Simulation summary

formula, symmetry, method, mean separation ⟨d⟩ between niobium and its 10 closest neighbors [Å]
ordered Ta0.75Nb0.25Pt2, No. 71, r2SCAN, 2.782